Computed values

Q: What does DFT (PBEsol) give for Ca₂CoZn₂ in Immm (in the Ca₂PdZn₂ lattice)?
A: The net moment is 0.05 μB/atom.

Task: estimate the HSE12 result for SrNi₂O₆ in P3̄1m (in the SrPt₂O₆ lattice).
Answer: net moment 0.22 μB/atom

Q: What does HISS give for W₂FePt₉ in P4/mmm?
A: The net moment is 0.16 μB/atom.

Task: estimate the DFT (PBEsol) result for RbGdSeS in P2/m (in the CsGdSeS lattice).
Answer: net moment 1.75 μB/atom

Q: What does HSE06 hybrid DFT give for Sc₄ZrFe₅ in P4/mmm (6 GPa) (remark: doubtful)?
A: The net moment is 0.85 μB/atom.

Q: What does revPBE0 give for ErSb₂O₄Cl in P4/mmm?
A: The net moment is 0.38 μB/atom.

Task: estimate the r2SCAN meta-GGA result for CoPtNi₅ in R3m.
Answer: net moment 0.85 μB/atom

Q: What does HSE06 hybrid DFT give for Rb2Li2RhO4 in C2/m?
A: The net moment is 0.11 μB/atom.

Task: estimate the DFT (PBEsol) result for LaMn₂Si₂N in Cmmm (-0.5% [100] uniaxial strain).
Answer: net moment 0.00 μB/atom

Task: estimate the v2-sregTM result for LiTiZr2O6 in I4/m (on the lattice of LiTiPb2O6).
Answer: net moment 0.08 μB/atom

Q: What does DFT (PBEsol) give for ZrTiCo₂ in Fm3̄m ((111) in-plane biaxial strain of -1.6%)?
A: The net moment is 0.18 μB/atom.

Q: What does PBEsol+SOC give for CoPd₄In₅ in P4/mmm?
A: The net moment is 0.05 μB/atom.

Q: What does OFR2 give for ZrIrCo₄ in F4̄3m (uniaxially strained by +1.5% along [001], zero transverse strain)?
A: The net moment is 1.04 μB/atom.

Task: estimate the DFT (PBEsol) result for La327 in I4/mmm.
Answer: net moment 0.05 μB/atom

Task: estimate the SOGGA11 result for Co₃Pd₂ in R3̄m (magnetic moments reversed on every other (112̄0) plane).
Answer: net moment 0.00 μB/atom

Task: estimate the DFT-LDA result for V5Te8 in C2/m.
Answer: net moment 0.59 μB/atom

Q: What does DFT (PBEsol) give for MnFeCo₄Ga₂ in P4/mmm?
A: The net moment is 1.14 μB/atom.

Task: estimate the r2SCAN meta-GGA result for rhodochrosite (manganese carbonate) in R3̄c (+1% [0001] uniaxial strain).
Answer: net moment 0.00 μB/atom

Q: What does rev-vdW-DF2 give for MnFeSe₂F₂ in Pm?
A: The net moment is 1.09 μB/atom.

Q: What does DFT (PBEsol) give for FePt₂Pd₆ in C2/m (sheared by +4.5% between the [001] and [010] axes)?
A: The net moment is 0.54 μB/atom.

Task: estimate the rev-vdW-DF2 result for CoNiCl₆ in P3̄1m (+2% [0001] uniaxial strain).
Answer: net moment 0.12 μB/atom

Task: estimate the DFT (PBEsol) result for Nb2WVSe8 in Cmmm.
Answer: net moment 0.06 μB/atom

Task: estimate the HSE06 hybrid DFT result for SrCaNi₄F₁₂ in C2/m (+2% biaxial strain parallel to (001), zero out-of-plane strain).
Answer: net moment 0.44 μB/atom

Q: What does DFT-LDA give for MnCo₂Pb in Fm3̄m?
A: The net moment is 1.27 μB/atom.

Task: estimate the WC result for CuMnGaS3 in P1 (spins up-up-down-down).
Answer: net moment 0.00 μB/atom

Task: estimate the mBEEF result for C16H28CuN2O2 in C2/c (-2.25% biaxial strain in the (100) plane).
Answer: net moment 0.02 μB/atom

Q: What does DFT (PBEsol) give for Co₂PtCu₄ in Imm2 (in the Co₂PtNi₄ lattice)?
A: The net moment is 0.48 μB/atom.

Q: What does HISS give for MgMn₂Sn₂O₅ in Cm (remark: not the ground state)?
A: The net moment is 1.00 μB/atom.

Q: What does DFT-LDA give for CaCoNiSi₂ in I4̄?
A: The net moment is 0.00 μB/atom.

Task: estimate the vdW-DF-cx result for TiCo₅ in F4̄3m (remark: doubtful).
Answer: net moment 1.07 μB/atom

Task: estimate the DFT (PBEsol) result for MnAl₂B₂ in P4/mbm.
Answer: net moment 0.08 μB/atom

Task: estimate the PBEsol+SOC result for CaCuFeGe₂ in I4̄m2 ((001) in-plane biaxial strain of +2.4%) (remark: not the ground state).
Answer: net moment 0.45 μB/atom